Calculated properties

| Compound | Symmetry | System | Functional | Remark | Result |
|---|---|---|---|---|---|
| Ta<sub>3</sub>B<sub>2</sub> | P4/mbm, No. 127 | point defect W<sub>Ta</sub> (12-fold site), 1 in 18 | r2SCAN meta-GGA | - | density of states N(E) averaged over approximately E<sub>F</sub> ± 0.4 eV 0.237 states/eV per atom |
| Sr3LaPt8 | Cm | neutral C interstitial, 36-atom cell | r2SCAN+D3(BJ)-ATM+SOC | - | density of states N(E) averaged over approximately E<sub>F</sub> ± 0.4 eV 0.489 states/eV per atom |
| Ta3NbPd8 | Immm | - | r2SCAN+SOC | - | density of states N(E) averaged over approximately E<sub>F</sub> ± 0.4 eV 0.508 states/eV per atom |
| TiNb<sub>5</sub>Al<sub>2</sub>C<sub>4</sub> | P3m1, No. 156 | - | DFT (PBEsol) | - | density of states N(E) averaged over approximately E<sub>F</sub> ± 0.4 eV 0.316 states/eV per atom |
| TiNbMo6 | Amm2 | - | BEEF-vdW | - | density of states N(E) averaged over approximately E<sub>F</sub> ± 0.4 eV 0.650 states/eV per atom |
| La<sub>4</sub>BiSbAsTe | P-1, No. 2 | - | GAM | - | density of states N(E) averaged over approximately E<sub>F</sub> ± 0.4 eV 1.041 states/eV per atom |
| La<sub>8</sub>GeSe<sub>7</sub> | I4/mmm, No. 139 | point defect P<sub>Se</sub> (site 2 of 2), 1 in 14 | r2SCAN+rVV10 | - | density of states N(E) averaged over approximately E<sub>F</sub> ± 0.4 eV 0.494 states/eV per atom |
| TiRh<sub>3</sub>Au<sub>5</sub> | Imm2, No. 44 | - | MS-PBEl | - | density of states N(E) averaged over approximately E<sub>F</sub> ± 0.4 eV 0.751 states/eV per atom |
| Ru<sub>2</sub>CuO<sub>6</sub> | P4<sub>2</sub>/mnm, No. 136 | point defect H<sub>i</sub> (q = 0), 36-atom cell | DFT (PBEsol) | - | density of states N(E) averaged over approximately E<sub>F</sub> ± 0.4 eV 0.586 states/eV per atom |
| NbRu<sub>2</sub>Al | Fm-3m, No. 225 | point defect Pt<sub>Al</sub>, 1 in 8 | r2SCAN meta-GGA | - | density of states N(E) averaged over approximately E<sub>F</sub> ± 0.4 eV 0.349 states/eV per atom |
| MnCoP<sub>6</sub> | C2/m, No. 12 | point defect P<sub>Co</sub> (q = 0), 32-atom cell | DFT (PBEsol) | - | density of states N(E) averaged over approximately E<sub>F</sub> ± 0.4 eV 0.432 states/eV per atom; near-E<sub>F</sub> spin polarization -59.11 %; net μ<sub>spin</sub> per cell 5.424 μB; highest spin moment of any atom 1.462 μB |
| Sc2Pt4AlSi3 | P-4m2 | Sb substituting for Si (8-fold site), 1 in 12 | MS1 | - | density of states N(E) averaged over approximately E<sub>F</sub> ± 0.4 eV 0.489 states/eV per atom |
| Sc<sub>2</sub>CrC<sub>2</sub> | C2/m, No. 12 | point defect Co<sub>Cr</sub>, 1 in 6 | DFT-LDA | - | density of states N(E) averaged over approximately E<sub>F</sub> ± 0.4 eV 0.614 states/eV per atom |
| ordered Zr<sub>0.5</sub>Ti<sub>0.5</sub>Si<sub>2</sub> | P-1, No. 2 | - | HSE06 hybrid DFT | - | density of states N(E) averaged over approximately E<sub>F</sub> ± 0.4 eV 0.203 states/eV per atom |
| Sn<sub>3</sub>Ge<sub>7</sub>Si<sub>2</sub> | C2, No. 5 | point defect v<sub>Sn</sub> (q = 0) (next to 3 Ge and 1 Sn), 36-atom cell | HSE06 hybrid DFT | - | density of states N(E) averaged over approximately E<sub>F</sub> ± 0.4 eV 0.143 states/eV per atom |
| Ni<sub>3</sub>B | I-42m, No. 121 | - | r2SCAN meta-GGA | - | density of states N(E) averaged over approximately E<sub>F</sub> ± 0.4 eV 0.796 states/eV per atom |
| Ti<sub>3</sub>WAl<sub>2</sub>C<sub>2</sub> | P3m1, No. 156 | point defect W<sub>Al</sub> (q = 0) (next to 6 Al and 6 Ti), 32-atom cell | r2SCAN meta-GGA | - | density of states N(E) averaged over approximately E<sub>F</sub> ± 0.4 eV 0.459 states/eV per atom |
| B2 CoAl | Pm-3m | V substituting for Co, 1 in 16 | r2SCAN meta-GGA | doubtful | density of states N(E) averaged over approximately E<sub>F</sub> ± 0.4 eV 0.326 states/eV per atom; near-E<sub>F</sub> spin polarization 38.09 %; net μ<sub>spin</sub> per cell 5.704 μB; highest spin moment of any atom 2.120 μB |
| V<sub>2</sub>Ru<sub>3</sub> | I4/mmm, No. 139 | point defect Ti<sub>V</sub>, 1 in 10 | DFT (PBEsol) | - | density of states N(E) averaged over approximately E<sub>F</sub> ± 0.4 eV 0.890 states/eV per atom |
| AgGeSiP<sub>3</sub> | Cm, No. 8 | point defect Fe<sub>Ge</sub>, 16.7% Fe | r2SCAN meta-GGA | - | density of states N(E) averaged over approximately E<sub>F</sub> ± 0.4 eV 0.143 states/eV per atom; near-E<sub>F</sub> spin polarization -8.86 %; net μ<sub>spin</sub> per cell 3.323 μB; highest spin moment of any atom 2.899 μB |
| Pd4GeSe8 | I-4m2 | - | r2SCAN meta-GGA | - | density of states N(E) averaged over approximately E<sub>F</sub> ± 0.4 eV 0.528 states/eV per atom |
| D019 Mn<sub>3</sub>Ge | - | point defect Rh<sub>Ge</sub>, 1 in 6 | DFT (PBEsol) | - | density of states N(E) averaged over approximately E<sub>F</sub> ± 0.4 eV 1.231 states/eV per atom; near-E<sub>F</sub> spin polarization 34.00 %; net μ<sub>spin</sub> per cell 18.86 μB; highest spin moment of any atom 1.535 μB |
| hexagonal Sb2Te | P-3m1 | Se substituting for Te (3-fold site), 16.7% Se | HSE03 | doubtful | density of states N(E) averaged over approximately E<sub>F</sub> ± 0.4 eV 0.127 states/eV per atom |
| Na | Im-3m, No. 229 | - | optB86b-vdW | doubtful: the k-mesh, or the interpolation on it, may be too coarse | density of states N(E) averaged over approximately E<sub>F</sub> ± 0.4 eV 0.535 states/eV per atom |